aqueous-phase reaction between S(O)2(OH)(OOH) and Si(OH)3(CH2SiH3) forming H2SO4 and Si(OH)3(OCH2SiH3), 1 M in pure H2O, no dissociation, no explicit solvent waters
functional: PBE0-D3(BJ)/SMD//B3LYP-D4
remark: checked against only a few measurements
Gibbs energy of reaction at 25 °C: -321.5 kJ/mol

the aqueous reaction H11N7Si4 (SMILES N[Si]12N[SiH]3N[SiH](N[SiH](N3)N1)N2) + H3PO4 → H14N7O4PSi4 (SMILES N[SiH]1N[SiH]2N[SiH](N1)N[Si](N)(OP(=O)(O)O)N2), undissociated molecules at 1 mol/L in pure water, no explicit solvent
functional: PBE0-D3(BJ)/SMD//B3LYP-D4
remark: checked against only a few measurements
Gibbs energy of reaction at 25 °C: -139.0 kJ/mol

aqueous-phase reaction between HF and Si(OH)(PH2)(SiH3)2 forming SiF(OH)(PH2)(SiH3) and SiH4, 1 M in pure H2O, no dissociation, no explicit solvent waters
functional: DLPNO-CCSD(T)/CBS//B3LYP-D4 plus ωB97M-V/SMD solvation
remark: checked against only a few measurements; the continuum hydrates HF too weakly
Gibbs energy of reaction at 25 °C: -134.9 kJ/mol

the aqueous reaction H2O + Sn(OH)2(CH3)(OSn(OH)2(CH3)) → Sn(OH)3(CH3) + Sn(OH)3(CH3), undissociated molecules at 1 mol/L in pure water, no explicit solvent
functional: LC-ωPBE-D3(BJ)/SMD//B3LYP-D4
remark: checked against only a few measurements
Gibbs energy of reaction at 25 °C: -14.0 kJ/mol

aqueous reaction H2O2 + [Si(OH)3(OIn(OH)3)]⁻ → [In(OH)3(OOH)]⁻ + Si(OH)4, 1 M in pure H2O, no dissociation, no explicit solvent waters
functional: r2SCAN-D4/SMD//B3LYP-D4
remark: checked against only a few measurements
Gibbs energy of reaction at 25 °C: 22.3 kJ/mol

aqueous-phase reaction between H2O and SiCl(SiH3)3 forming HCl and Si(OH)(SiH3)3, 1 M in pure H2O, no dissociation, no explicit solvent waters
functional: DLPNO-CCSD(T)/CBS//B3LYP-D4 plus ωB97M-V/SMD solvation
remark: checked against only a few measurements
Gibbs energy of reaction at 25 °C: 24.1 kJ/mol

the aqueous reaction B(OH)2(NHBH2) + HF → BH2(NH2) + BF(OH)2, undissociated molecules at 1 mol/L in pure water, no explicit solvent
functional: PBE0-D3(BJ)/SMD//B3LYP-D4
remark: ωB97M-V favors borates' fluorination far too much, to judge by measurements; the continuum hydrates HF too weakly
Gibbs energy of reaction at 25 °C: -58.0 kJ/mol

the aqueous reaction HF + Zn(OH)(OIn(OH)2(H2O))(H2O)2 → In(OH)3(H2O) + ZnF(OH)(H2O)2, undissociated molecules at 1 mol/L in pure water, no explicit solvent
functional: r2SCAN-D4/SMD//B3LYP-D4
remark: checked against only a few measurements; the continuum hydrates HF too weakly
Gibbs energy of reaction at 25 °C: 11.6 kJ/mol

the aqueous reaction HF + Si(NH2)(OSiH3)3 → SiF(NH2)(OSiH3)2 + SiH3(OH), undissociated molecules at 1 mol/L in pure water, no explicit solvent
functional: ωB97M-V/SMD//B3LYP-D4
remark: checked against only a few measurements; the continuum hydrates HF too weakly
Gibbs energy of reaction at 25 °C: -33.0 kJ/mol
electronic energy of reaction: -24.6 kJ/mol

forward reaction of the aqueous equilibrium SiF3(Si(SiH3)3) + H2O ⇌ SiF3(OH) + SiH(SiH3)3, 1 M in pure H2O, no dissociation, no explicit solvent waters
functional: r2SCAN-D4/SMD//B3LYP-D4
remark: checked against only a few measurements
Gibbs energy of reaction at 25 °C: -104.4 kJ/mol

the aqueous reaction H3PO4 + Ga(OH)2(OGaF2(H2O))(H2O) → P(O)(OH)2(OGaF2(H2O)) + Ga(OH)3(H2O), undissociated molecules at 1 mol/L in pure water, no explicit solvent
functional: PBE0-D3(BJ)/SMD//B3LYP-D4
remark: checked against only a few measurements
Gibbs energy of reaction at 25 °C: 10.7 kJ/mol

aqueous-phase reaction between H2O and Si(SiH3)(OSiH3)3 forming Si(OH)(OSiH3)3 and SiH4, 1 M in pure H2O, no dissociation, no explicit solvent waters
functional: ωB97M-V/SMD//B3LYP-D4
remark: checked against only a few measurements
Gibbs energy of reaction at 25 °C: -125.1 kJ/mol
electronic energy of reaction: -111.5 kJ/mol